Crystal, Symmetry, System, Theory, Remark, Result
monoclinic HfZr3O8, C2/m, -, r²SCAN, -, hole mass (harmonic mean over directions) 1.942 m_e
monoclinic C6H2Cl2O4, P21/c, under biaxial strain of -1% in the (001) plane, r²SCAN, -, hole mass (harmonic mean over directions) 3.366 m_e
Cd5ZnSSe5, P3m1, -, PBEsol, -, hole mass (harmonic mean over directions) 0.181 m_e
C6H3Cl3, C2/c, -2.4% biaxial strain in the (001) plane, r2SCAN+D3(BJ), -, "hole mass (harmonic mean over directions) 1.855 m_e; energy relative to the unstrained cell 1.293 meV/atom; mean in-plane stress, positive in tension -0.571 GPa"
triclinic C8H22N2O20, P-1, under an applied pressure of 3 GPa, r2SCAN+D3(BJ), doubtful, hole mass (harmonic mean over directions) 2.528 m_e
cubic ScInBr6, Fm-3m, -, HSE06, doubtful, hole mass (harmonic mean over directions) 1.105 m_e
trigonal Pb2Zn2SeTe3, P3m1, -, r2SCAN-L, -, hole mass (harmonic mean over directions) 0.415 m_e
BiTlF6, R-3, -, PBEsol, doubtful: it relaxed to a cell whose proportions differ from the given one's by over 8%, hole mass (harmonic mean over directions) 1.156 m_e; shear modulus (Hill average) 10.02 GPa; Young's modulus (Hill average) 21.39 GPa; elastic constant C11 17.74 GPa; elastic constant C12 -5.32 GPa
monoclinic GaAlBSb3, Cc, "P1-type order, 71% pairs of dissimilar atoms", LMBJ, -, hole mass (harmonic mean over directions) 0.203 m_e
trigonal Cs3ErV2O8, P-3m1, -, r2SCAN+SOC, doubtful, hole mass (harmonic mean over directions) 3.806 m_e
orthorhombic Na2FeC5N6H4O3, Pnnm, under biaxial strain of -2% in the (001) plane, MS1, doubtful, hole mass (harmonic mean over directions) 5.472 m_e
orthorhombic CsRbMgI4, Cmcm, -, PBEsol, doubtful, hole mass (harmonic mean over directions) 1.067 m_e
rhombohedral Ag6AsPS6, R3, under an applied pressure of 1 GPa, r²SCAN, -, hole mass (harmonic mean over directions) 0.529 m_e
wolframite-type ScTaO4, P2/c, +1.2% uniaxial strain along [010], r²SCAN, doubtful, hole mass (harmonic mean over directions) 1.847 m_e
orthorhombic InAl2As3, Imm2, "uniaxially strained by +2% along [001], zero transverse strain", PBEsol, -, "hole mass (harmonic mean over directions) 0.152 m_e; energy relative to the unstrained cell 2.900 meV/atom; uniaxial stress, positive in tension 1.905 GPa"
Sc2TaVO8, Amm2, -, PBEsol, doubtful, hole mass (harmonic mean over directions) 2.117 m_e
BaSiP2O8, C2/m, -1.6% biaxial strain in the (001) plane, r²SCAN, doubtful, hole mass (harmonic mean over directions) 2.155 m_e
orthorhombic C2Br3N, Cmc21, under an applied pressure of 3 GPa, LDA, -, hole mass (harmonic mean over directions) 1.186 m_e
cubic Cs2PbHgCl6, Fm-3m, "uniaxially strained by -3.6% along [111], zero transverse strain", TASK, -, hole mass (harmonic mean over directions) 0.474 m_e
CdMnSe2, Cm, +0.8% biaxial strain in the (001) plane, r²SCAN, -, "hole mass (harmonic mean over directions) 0.448 m_e; largest spin moment on one atom 4.395 μB; energy relative to the unstrained cell 0.953 meV/atom; mean in-plane stress, positive in tension 0.699 GPa"
trigonal SrAlGeH, P3m1, -, MS2, -, hole mass (harmonic mean over directions) 1.150 m_e
orthorhombic Al5PAs4, Imm2, -, optB88-vdW, -, hole mass (harmonic mean over directions) 0.367 m_e
BiNSe2F6, Cmmm, -, rev-vdW-DF2, doubtful: two programs disagree under rev-vdW-DF2, hole mass (harmonic mean over directions) 0.464 m_e
monoclinic CdBH5, C2/c, under biaxial strain of -1% in the (001) plane, PBEsol, -, "hole mass (harmonic mean over directions) 0.779 m_e; energy relative to the unstrained cell 0.519 meV/atom; mean in-plane stress, positive in tension -0.405 GPa"
monoclinic Ca2Sc2O5, C2/m, -, r²SCAN, doubtful, hole mass (harmonic mean over directions) 1.442 m_e
tetragonal Rb2SBr4, I4/mmm, +1.5% [100]/[001] shear strain, LDA, doubtful, hole mass (harmonic mean over directions) 6.724 m_e
KBaAs, P-62m, on the lattice of KBaSb, PBEsol, -, hole mass (harmonic mean over directions) 0.227 m_e; elastic constant C11 12.70 GPa; elastic constant C12 24.60 GPa; elastic constant C13 3.97 GPa; elastic constant C33 33.24 GPa
rhombohedral AsN9, R-3, -, MVS, -, hole mass (harmonic mean over directions) 3.297 m_e
orthorhombic Hf2TiGeO8, Cmmm, -, r2SCAN+rVV10, -, hole mass (harmonic mean over directions) 1.807 m_e
MgZn5S4Se2, P3m1, at 3 GPa, PBEsol, -, hole mass (harmonic mean over directions) 0.395 m_e
monoclinic Cd6S2Se3Te, Pm, +0.8% strain applied along the [001] axis, r²SCAN, -, "hole mass (harmonic mean over directions) 0.304 m_e; energy relative to the unstrained cell 0.253 meV/atom; uniaxial stress, positive in tension 0.490 GPa"
monoclinic SrTaH7, P21/m, -, PBEsol, -, hole mass (harmonic mean over directions) 0.826 m_e